Computed values

* WS2 (tungsten disulfide) (P63/mmc), 2D sheet, 2 monolayers: HSE03 calculated energy band gap 1.79 eV [expt.: WS2 (P63/mmc): optical gap 2.1 eV (monolayer)]
* (100) SnNi2Sc2 surface (P4/mbm), thickness t = 3.6 Å: DFT-PBE ⟨dNN⟩ 2.520 angstrom, slab thickness between the outermost nuclei 2.179 angstrom, minimum nearest-neighbour distance 2.493 angstrom
* CrNiSe2 (P-3m1), Bi substituting for Se, 1 in 18: DFT-PBEsol substitutional energy 1.58 eV
* MoHfW2S4Se4 (Pm), 2D sheet, 1L: DFT (LDA) D(E) averaged from about 0.2 eV below to about 0.2 eV above EF 0.400 states/eV per atom
* (11-20) hexagonal molybdenum phosphide surface, thickness t = 4.8 Å: DFT-PBEsol ⟨dNN⟩ 2.396 angstrom, slab thickness between the outermost nuclei 3.679 angstrom, minimum nearest-neighbour distance 2.335 angstrom
* Hf2AlRbSO5 (Pmmm): SevenNet-l3i5+D3(BJ) (machine-learned potential) Debye temperature ΘD from the average sound velocity 446.7 K
* AlAs (aluminum arsenide), film with its surfaces parallel to the (001) planes, thickness ≈ 8 Å: DFT-PBE lattice constant a 3.750 angstrom, ⟨dNN⟩ 2.597 angstrom, geometric thickness (center to center of the outermost atoms) 5.505 angstrom
* Ir2PtCu2Al3 (Cmm2), Mn substituting for Pt, 1 in 4: DFT-PBE lattice constant a 5.406 angstrom, lattice parameter b 7.574 angstrom, unit cell dimension c 5.431 angstrom, average bond length at the dopant site (12 nearest neighbors) 2.693 angstrom, atomic volume change ΔΩ/Ω0 -0.081 %